Computed values

Compound	Space group	Theory	me* [m_0]
Cs3KAu4	Pm-3m	PBEsol+D3	0.25